1. Sc4TiN5 (I4/m): r2SCAN meta-GGA width of the transparency window above the lowest plasmon 0.55 eV, width of the photon-energy interval showing hyperbolic behaviour 0.00 eV, metric chroma (C*) 10, L* colour parameter 55.4, a* (+ red, − green) -9, b* (yellowness/blueness) -6
2. YB6 (Pm-3m): r2SCAN meta-GGA width of the transparency window above the lowest plasmon 0.21 eV, width of the photon-energy interval showing hyperbolic behaviour 0.00 eV, lowest of the three principal plasma energies 5.87 eV, intermediate principal plasma energy normalized to the largest 1, daylight transmittance at a film thickness of 10 nm 79 %, plasmonic quality factor −ε_1/ε_2 at 800 nm 4.51
3. Sr3Os2O9 (R-3m): r2SCAN meta-GGA width of the transparency window above the lowest plasmon 0.00 eV, width of the photon-energy interval showing hyperbolic behaviour 0.00 eV, metric chroma (C*) 20, L* colour parameter 42, a* (+ red, − green) -11, b* (yellowness/blueness) -16
4. La3SnTe2 (C2/c): r2SCAN meta-GGA width of the transparency window above the lowest plasmon 0.00 eV, width of the photon-energy interval showing hyperbolic behaviour 0.00 eV, metric chroma (C*) 6, L* colour parameter 66, a* (+ red, − green) -1, b* (yellowness/blueness) 5
5. Li8In3 (R-3m): r²SCAN+rVV10 width of the transparency window above the lowest plasmon 0.00 eV, width of the photon-energy interval showing hyperbolic behaviour 0.00 eV, metric chroma (C*) 40, L* colour parameter 82, a* (+ red, − green) 16, b* (yellowness/blueness) 36
6. Ruddlesden-Popper Sr3Fe2O7: r2SCAN meta-GGA width of the transparency window above the lowest plasmon 0.00 eV, width of the photon-energy interval showing hyperbolic behaviour 0.41 eV, metric chroma (C*) 9, L* colour parameter 63, a* (+ red, − green) -6, b* (yellowness/blueness) -6
7. InZr4S8 (R-3m): r2SCAN meta-GGA width of the transparency window above the lowest plasmon 0.99 eV, width of the photon-energy interval showing hyperbolic behaviour 0.48 eV, metric chroma (C*) 10, L* colour parameter 61.3, a* (+ red, − green) 0.00, b* (yellowness/blueness) -10
8. MgHf4N5 (I4/m): r2SCAN meta-GGA width of the transparency window above the lowest plasmon 0.80 eV, width of the photon-energy interval showing hyperbolic behaviour 0.00 eV, metric chroma (C*) 24, L* colour parameter 89, a* (+ red, − green) -5, b* (yellowness/blueness) 23
9. Y5Ge2O12 (C2/m): r2SCAN meta-GGA width of the transparency window above the lowest plasmon 0.00 eV, width of the photon-energy interval showing hyperbolic behaviour 0.00 eV, metric chroma (C*) 4, L* colour parameter 32.7, a* (+ red, − green) -2, b* (yellowness/blueness) -3
10. Ho2SBr2 (R-3m): r2SCAN meta-GGA width of the transparency window above the lowest plasmon 0.00 eV, width of the photon-energy interval showing hyperbolic behaviour 1.49 eV, metric chroma (C*) 25, L* colour parameter 68, a* (+ red, − green) 14, b* (yellowness/blueness) 20
11. LiNi4O5 (I4/m): r2SCAN meta-GGA width of the transparency window above the lowest plasmon 0.08 eV, metric chroma (C*) 13, L* colour parameter 54, a* (+ red, − green) -4, b* (yellowness/blueness) -13, lowest of the three principal plasma energies 0.40 eV
12. ScHfPd6 (P4/mmm): r2SCAN meta-GGA width of the transparency window above the lowest plasmon 0.00 eV, width of the photon-energy interval showing hyperbolic behaviour 0.00 eV, metric chroma (C*) 6, L* colour parameter 82, a* (+ red, − green) -1, b* (yellowness/blueness) -6